{"formula": "Be2Te7Cl6", "sg": "Pnnm", "case": "S incorporated on the Cl sublattice (S_Cl), site multiplicity 8, Wyckoff letter h, frac. coords 0.14 0.15 0.15", "xc": "r2SCAN+rVV10 with HSE06 band edges", "(0/1+) donor level above the valence band [eV]": 0.42, "(0/1+) donor level below the conduction band [eV]": 1.37, "(1-/0) acceptor level above the valence band [eV]": 0.56, "(1-/0) acceptor level below the conduction band [eV]": 1.23}
{"formula": "Te2Se", "sg": "P6_3mc", "case": "Br incorporated on the Se sublattice (Br_Se)", "xc": "r2SCAN+rVV10 with HSE06 band edges", "(0/1+) donor level above the valence band [eV]": 0.80, "(0/1+) donor level below the conduction band [eV]": 0.00}
{"formula": "ZnHoCsTe3", "sg": "Cmcm", "case": "interstitial H (H_i)", "xc": "r2SCAN+rVV10 with HSE06 band edges", "remark": "further charges may be stable; 4f levels left out", "(1-/1+) transition level above the valence band [eV]": 0.90, "(1-/1+) transition level below the conduction band [eV]": 1.17}
{"formula": "CuYSe2", "sg": "C2/m", "case": "interstitial H (H_i)", "xc": "DD-RSH-CAM", "(1-/1+) transition level above the valence band [eV]": 1.17, "(1-/1+) transition level below the conduction band [eV]": 1.07}
{"formula": "ordered Cd0.25Zn0.75Te", "sg": "P-43m", "case": "F incorporated on the Te sublattice (F_Te)", "xc": "HSE06 hybrid DFT", "(1-/1+) transition level above the valence band [eV]": 1.30, "(1-/1+) transition level below the conduction band [eV]": 0.74}
{"formula": "WSc2O6", "sg": "P4_2/mnm", "xc": "r2SCAN meta-GGA", "calculated energy gap [eV]": 2.91}
{"formula": "MnAgS2(001)", "sg": "C2/m", "case": "terminated by Ag over S", "xc": "r2SCAN meta-GGA", "WF [eV]": 3.87}
{"formula": "TiAlN2(100)", "sg": "P4/mmm", "case": "terminated by half a plane of AlN over TiN", "xc": "r2SCAN meta-GGA", "WF [eV]": 4.51}